Simulation summary

Calculations on Ta₄Ru₃Al (space group #123) with r2SCAN+D3(BJ)-ATM yield a heat of formation of -0.29 eV atom⁻¹.
Calculations on Hf₂TaTiO₈ (space group #21) with optPBE-vdW (remark: doubtful: it includes the strain energy of another functional's geometry) yield a heat of formation of -3.41 eV atom⁻¹.
With LDA, we obtain for TaMoS₃Te (space group #10) (remark: doubtful: it includes the strain energy of another functional's geometry) a heat of formation of -0.92 eV atom⁻¹.
With LDA, we obtain for Sc₂Cr₂CSi₂ (space group #12) (remark: doubtful: it includes the strain energy of another functional's geometry) a heat of formation of -0.65 eV atom⁻¹.
With PBEsol, we obtain for In₃GaAl₂As₆ (space group #8) a heat of formation of -0.28 eV atom⁻¹.
Calculations on Ti₈Si₂C₃N (space group #8) with LDA yield a heat of formation of -1.06 eV atom⁻¹.
With SevenNet-0 (machine-learned potential), we obtain for FeCo₂Pt₃Ni₂ (space group #99) a heat of formation of -0.01 eV atom⁻¹.
With r²SCAN, we obtain for an isolated sheet of SnGeIn₄Te₈ (space group #12) (1 layer) (remark: doubtful: it includes the strain energy of another functional's geometry) a heat of formation of -0.29 eV atom⁻¹.
Calculations on PtNi₂Ag₃O₆ (space group #12) with r2SCAN+rVV10 (remark: doubtful: it includes the strain energy of another functional's geometry) yield a heat of formation of -0.76 eV atom⁻¹.
Calculations on ZrTa3Si4C8 (space group P1) with optPBE-vdW (remark: doubtful: it includes the strain energy of another functional's geometry) yield a heat of formation of -0.04 eV atom⁻¹.
With PET-OMAD-S (machine-learned potential), we obtain for Ta₂Nb₅V₅ (space group #10) a heat of formation of 0.07 eV atom⁻¹.
With r²SCAN, we obtain for Hf₄NbMoC₅N (space group #1) a heat of formation of -0.81 eV atom⁻¹.
With HSE06, we obtain for YAgS₂ (space group #5) a heat of formation of -1.54 eV atom⁻¹.
Calculations on LiCdInTeSe₂ (space group #1) with r2SCAN+D4 yield a heat of formation of -0.85 eV atom⁻¹.
With LAK, we obtain for Ru₅Pt₃Al₈ (space group #221) a heat of formation of -0.98 eV atom⁻¹.
With PBEsol, we obtain for In₅Te₂SeS₂ (space group #166) a heat of formation of -0.37 eV atom⁻¹.